Crystal, Symmetry, Functional, Remark, Highest-frequency Γ mode without LO–TO splitting [cm^-1]
Y4Ru3Ni, I4/mmm, DFT (PBEsol), without LO-TO splitting, 226